[HSE06 with spin–orbit coupling] Na2TiF6 (sodium fluorotitanate) (P321), n-type carriers (remark: The electrons are so heavy that they may hop rather than move in bands, which the calculation assumes): peak τ-scaled power factor σS²/τ at 300 K = 0.74 ×10¹⁰ W/(m K² s), peak τ-scaled power factor σS²/τ at 600 K = 0.56 ×10¹⁰ W/(m K² s), peak τ-scaled power factor σS²/τ at 900 K = 0.41 ×10¹⁰ W/(m K² s)
[r2SCAN+rVV10] SbNS (P21/c): formation energy from the elements = -0.1 eV atom⁻¹